{"compound": "SiO2(101) (α-cristobalite, single SiOH: 4.9 nm⁻²)", "system": "N atom (in C11H24N3Zr; bonded to 2 C and Zr; accepting an H bond from O; one of 2 alike) of reacted ZrCp(NMe2)3 (turned into C11H24N3Zr (with H from the slab, on O)), adsorbate coverage of 0.61 per nm²", "method": "PBEsol ΔSCF on r2SCAN+rVV10 geometries", "remark": "its lab check passed, but had no case like this; other products may be lower", "core-level N 1s binding energy (from the vacuum level of the adsorbate-free surface, calibrated to one measured line) [eV]": 403.23}